Computed values

1. Si dangling bond (backed by two O and one Si) with added CH3 near the interface of SiO2 on Si0.75Ge0.25(110) strained to Si, at a depth of 1.4 Å in amorphous SiO₂ from interface 1: r2SCAN (remark: one site in one model; the site was built around H, so may be tight; a lower structure may be missing; not checked against measurements) passivation reaction energy (negative if exothermic) exchanging atoms with graphite and H2 molecules (Fermi level at mid-gap of Si0.75Ge0.25) -2.08 eV, passivation reaction energy (negative if exothermic) from CH4, releasing 1/2 H2 (Fermi level at mid-gap of Si0.75Ge0.25) -0.84 eV